Simulation summary

LAK on r2SCAN geometries predicts that an O atom (bonded to 3 In; to 4 In without the defect; 3.34 Å from the defect) at interstitial H (charge -1; as a hydroxyl; nearest metals In at 2.5 Å, In at 2.7 Å, Ga at 2.8 Å, In at 2.8 Å and In at 2.9 Å) in amorphous In-Ga-Zn oxide (In:Ga:Zn = 2:2:1) (remark: such values missed their lab check; a learned potential made the glass; metals trap two of the electrons, and in HSE06 such forms are almost never as stable as charge +1) has a ¹⁷O quadrupolar coupling constant C_Q of 4.60 MHz.

HSE06 on r2SCAN geometries predicts that an O atom (bonded to 1 In and 2 Ga; 2.97 Å from the defect) at an O vacancy holding one H (charge +1; as H on metal; the missing O was bonded to 2 Ga and 1 Zn; nearest metals Ga at 1.7 Å, Zn at 1.8 Å, Ga at 2.8 Å, Zn at 3.4 Å and Ga at 3.7 Å) in low-density amorphous InGaZnO<sub>4</sub> (5.24 g/cm³) (remark: such values missed their lab check; a learned potential made the glass; the structure isn't a minimum in HSE06; includes a lasting rearrangement of the glass) has a ¹⁷O quadrupolar coupling constant C_Q of 6.14 MHz.

r2SCAN with semicore states gives an O atom (bonded to 3 In and 1 Zn at 2.05 to 2.28 Å) in amorphous In-Zn oxide (In:Zn = 2:1) (defect-free, quenched sample 1) (remark: such values missed their lab check; a learned potential made the glass) a ¹⁷O quadrupolar coupling constant C_Q of -3.52 MHz.

DFT-r2SCAN gives an O atom (bonded to 3 In and 1 Ga; 3.29 Å from the defect) at interstitial H (charge -1; as a hydroxyl; nearest metals In at 2.6 Å, In at 2.8 Å, In at 2.8 Å, In at 2.9 Å and Ga at 3.0 Å) in non-crystalline In-Ga oxide of metal composition In:Ga = 3:1 (remark: such values missed their lab check; a learned potential made the glass; the structure isn't a minimum in HSE06; it may ionize in a larger cell; metals trap two of the electrons, and in HSE06 such forms are almost never as stable as charge +1; includes a lasting rearrangement of the glass) a ¹⁷O quadrupolar coupling constant C_Q of -2.56 MHz and an EFG tensor asymmetry of 0.63.

HSE06 on r2SCAN geometries gives an O atom (bonded to 2 In and 2 Zn; 3.06 Å from the defect) at an O vacancy holding one H (charge +1; as H on metal; the missing O was bonded to 2 In and 2 Zn; nearest metals Zn at 2.0 Å, In at 2.3 Å, Zn at 2.4 Å, In at 2.5 Å and Zn at 2.9 Å) in amorphous In-Ga-Zn-O (In:Ga:Zn = 5:1:6) (remark: such values missed their lab check; a learned potential made the glass) a ¹⁷O quadrupolar coupling constant C_Q of -3.45 MHz.

DFT-r2SCAN predicts that an O atom (bonded to 3 In and 1 Zn; 2.80 Å from the defect) at interstitial H (charge -1; as H on metal; nearest metals Zn at 1.8 Å, In at 2.0 Å, In at 2.1 Å, Zn at 3.2 Å and In at 3.3 Å) in amorphous In-Ga-Zn oxide (In:Ga:Zn = 10:1:1) (remark: such values missed their lab check; a learned potential made the glass; usually not the lowest form at this charge) has a ¹⁷O quadrupolar coupling constant C_Q of 2.39 MHz and an EFG tensor asymmetry of 0.50.

LAK on r2SCAN geometries predicts that an O atom (bonded to 1 In and 2 Ga; 3.19 Å from the defect) at interstitial H (charge -1; as H on metal; nearest metals Zn at 1.7 Å, Zn at 1.8 Å, In at 2.1 Å, In at 3.1 Å and In at 3.3 Å) in amorphous In-Ga-Zn-O (In:Ga:Zn = 2:1:1) (remark: such values missed their lab check; a learned potential made the glass; usually not the lowest form at this charge) has a ¹⁷O quadrupolar coupling constant C_Q of 4.65 MHz.

DFT-r2SCAN predicts that an O atom (bonded to 2 In and 2 Zn at 1.95 to 2.52 Å) in amorphous In-Ga-Zn-O (In:Ga:Zn = 4:2:3) (sample 4, generated by quenching, no defect introduced) (remark: such values missed their lab check; a learned potential made the glass) has a ¹⁷O quadrupolar coupling constant C_Q of 2.54 MHz and an EFG tensor asymmetry of 0.58.

HSE06 on r2SCAN geometries predicts that an O atom (bonded to 3 In; 2.47 Å from the defect) at an O vacancy (charge 0; the missing O was bonded to 4 In; nearest metals In at 1.6 Å, In at 1.8 Å, In at 2.2 Å, In at 2.5 Å and In at 3.6 Å) in In<sub>2</sub>O<sub>3</sub> in the amorphous state (remark: such values missed their lab check; a learned potential made the glass) has a ¹⁷O quadrupolar coupling constant C_Q of 6.38 MHz.

DFT-r2SCAN predicts that an O atom (bonded to 2 Ga and 1 Zn at 1.85 to 1.95 Å) (the lower in coupling of 2 such) in non-crystalline Ga-Zn oxide of metal composition Ga:Zn = 1:1 (sample 1, generated by quenching, no defect introduced) (remark: such values missed their lab check; a learned potential made the glass) has a ¹⁷O quadrupolar coupling constant C_Q of -3.06 MHz and an EFG tensor asymmetry of 0.75.

HSE06 on r2SCAN geometries gives an O atom (bonded to 2 In and 1 Ga; 3.59 Å from the defect) at an O vacancy (charge +2; the missing O was bonded to 2 In and 1 Ga; nearest metals In at 2.1 Å, In at 2.7 Å, Ga at 3.0 Å, Ga at 3.1 Å and Ga at 3.2 Å) in non-crystalline In-Ga oxide of metal composition In:Ga = 1:1 (remark: such values missed their lab check; a learned potential made the glass; includes a lasting rearrangement of the glass) a ¹⁷O quadrupolar coupling constant C_Q of 5.98 MHz.

LAK on r2SCAN geometries predicts that an O atom (bonded to 3 In and 1 Ga at 1.88 to 2.29 Å) in amorphous In-Ga-Zn-O (In:Ga:Zn = 3:1:2) (sample 5, generated by quenching, no defect introduced) (remark: such values missed their lab check; a learned potential made the glass) has a ¹⁷O quadrupolar coupling constant C_Q of 1.70 MHz.

DFT-r2SCAN predicts that an O atom (bonded to 4 In; 3.87 Å from the defect) at an O vacancy (charge 0; the missing O was bonded to 2 In, 1 Ga and 1 Zn; nearest metals In at 1.4 Å, Ga at 1.7 Å, Zn at 2.5 Å, In at 2.5 Å and In at 3.7 Å) in amorphous In-Ga-Zn-O (In:Ga:Zn = 3:1:1) (remark: such values missed their lab check; a learned potential made the glass) has a ¹⁷O quadrupolar coupling constant C_Q of 1.90 MHz and an EFG tensor asymmetry of 0.27.

HSE06 on r2SCAN geometries gives an O atom (bonded to 3 In; 3.77 Å from the defect) at an O vacancy (charge 0; the missing O was bonded to 4 In; nearest metals In at 1.7 Å, In at 2.2 Å, In at 2.3 Å, In at 2.6 Å and Zn at 3.1 Å) in amorphous In-Zn oxide (In:Zn = 1:1) (remark: such values missed their lab check; a learned potential made the glass; includes a lasting rearrangement of the glass) a ¹⁷O quadrupolar coupling constant C_Q of 5.80 MHz.

LAK on r2SCAN geometries predicts that an O atom (bonded to 1 In and 2 Ga; to 2 In and 2 Ga without the defect; 2.77 Å from the defect) at an O vacancy holding one H (charge +1; as H on metal; the missing O was bonded to 2 In and 1 Ga; nearest metals In at 2.0 Å, In at 2.1 Å, Ga at 2.8 Å, In at 3.1 Å and Ga at 3.2 Å) in non-crystalline In-Ga oxide of metal composition In:Ga = 2:1 (remark: such values missed their lab check; a learned potential made the glass; includes a lasting rearrangement of the glass; the sign means little, as η is near 1) has a ¹⁷O quadrupolar coupling constant C_Q of 4.95 MHz.

DFT-r2SCAN predicts that an O atom (neighbours Ga at 1.95 Å (which has 5 O), Zn at 1.99 Å (4 O), In at 2.13 Å (6 O); 3.48 Å from the defect) at an O vacancy (charge 0; the missing O was bonded to 1 In and 2 Ga; nearest metals In at 1.4 Å, Ga at 2.0 Å, Ga at 2.5 Å, Zn at 3.5 Å and Ga at 3.5 Å) in amorphous In-Ga-Zn-O (In:Ga:Zn = 2:3:1) (remark: such values missed their lab check; a learned potential made the glass) has a ¹⁷O quadrupolar coupling constant C_Q of -2.96 MHz and an EFG tensor asymmetry of 0.29.

HSE06 on r2SCAN geometries predicts that an O atom (bonded to 4 Zn; 2.98 Å from the defect) at an O vacancy (charge 0; the missing O was bonded to 4 Zn; nearest metals Zn at 1.4 Å, Zn at 1.7 Å, Zn at 2.1 Å, Zn at 2.5 Å and Zn at 3.6 Å) in amorphous In-Zn oxide (In:Zn = 1:5) (remark: such values missed their lab check; a learned potential made the glass) has a ¹⁷O quadrupolar coupling constant C_Q of 1.80 MHz.

LAK on r2SCAN geometries predicts that an O atom (bonded to 3 Ga; 3.24 Å from the defect) at interstitial H (charge +1; as a hydroxyl; nearest metals Ga at 2.3 Å, Ga at 2.4 Å, Ga at 2.4 Å, Ga at 2.8 Å and Ga at 3.0 Å) in Ga<sub>2</sub>O<sub>3</sub> in the amorphous state (remark: such values missed their lab check; a learned potential made the glass) has a ¹⁷O quadrupolar coupling constant C_Q of 5.57 MHz.

HSE06 on r2SCAN geometries predicts that an O atom (of a hydroxyl; neighbours Ga at 1.89 Å (which has 4 O), Zn at 2.06 Å (4 O); H at 0.965 Å; 0.97 Å from the defect) at interstitial H (charge +1; as a hydroxyl; nearest metals Ga at 2.4 Å, Zn at 2.6 Å, Zn at 2.7 Å, Zn at 2.8 Å and Ga at 3.2 Å) in amorphous In-Ga-Zn-O (In:Ga:Zn = 1:3:6) (remark: such values missed their lab check; a learned potential made the glass) has a ¹⁷O quadrupolar coupling constant C_Q of -7.13 MHz and an EFG tensor asymmetry of 0.81.

LAK on r2SCAN geometries gives an O atom (bonded to 1 In, 1 Ga and 1 Zn at 1.92 to 2.16 Å) in amorphous In-Ga-Zn-O (In:Ga:Zn = 1:2:1) (sample 1, generated by quenching, no defect introduced) (remark: such values missed their lab check; a learned potential made the glass) a ¹⁷O quadrupolar coupling constant C_Q of 4.96 MHz.

LAK on r2SCAN geometries predicts that an O atom (bonded to 1 In, 1 Ga and 1 Zn; 2.80 Å from the defect) at interstitial H (charge -1; as a hydroxyl; nearest metals Zn at 2.5 Å, In at 2.7 Å, Ga at 2.7 Å, Ga at 2.9 Å and Ga at 3.0 Å) in amorphous In-Ga-Zn oxide (In:Ga:Zn = 2:1:2) (remark: such values missed their lab check; a learned potential made the glass; it may ionize in a larger cell; metals trap two of the electrons, and in HSE06 such forms are almost never as stable as charge +1; includes a lasting rearrangement of the glass) has a ¹⁷O quadrupolar coupling constant C_Q of 3.59 MHz.

LAK on r2SCAN geometries predicts that an O atom (bonded to 1 In and 3 Zn; 2.67 Å from the defect) (the higher in coupling of 2 such) at an O vacancy holding one H (charge -1; as H on metal; the missing O was bonded to 4 Zn; nearest metals Zn at 1.5 Å, Zn at 1.7 Å, In at 2.1 Å, Zn at 2.7 Å and Zn at 3.3 Å) in amorphous In-Ga-Zn-O (In:Ga:Zn = 1:1:4) (remark: such values missed their lab check; a learned potential made the glass; it may ionize in a larger cell; metals trap two of the electrons, and in HSE06 such forms are almost never as stable as charge +1) has a ¹⁷O quadrupolar coupling constant C_Q of 2.64 MHz.

LAK on r2SCAN geometries predicts that an O atom (bonded to 1 In and 2 Ga; 3.42 Å from the defect) at interstitial H (charge -1; as a hydroxyl; nearest metals Ga at 2.6 Å, Ga at 2.6 Å, In at 2.8 Å, Ga at 3.1 Å and Ga at 3.1 Å) in non-crystalline In-Ga oxide of metal composition In:Ga = 1:5 (remark: such values missed their lab check; a learned potential made the glass; metals trap two of the electrons, and in HSE06 such forms are almost never as stable as charge +1) has a ¹⁷O quadrupolar coupling constant C_Q of 5.85 MHz.

LAK on r2SCAN geometries gives an O atom (bonded to 2 In and 2 Zn; 2.71 Å from the defect) at an O vacancy holding two H (charge 0; as two H on metals; the missing O was bonded to 3 In and 1 Ga; nearest metals Ga at 1.9 Å, In at 2.3 Å, In at 2.3 Å, In at 2.4 Å and In at 3.5 Å) in amorphous In-Ga-Zn oxide (In:Ga:Zn = 5:1:3) (remark: such values missed their lab check; a learned potential made the glass) a ¹⁷O quadrupolar coupling constant C_Q of 2.38 MHz.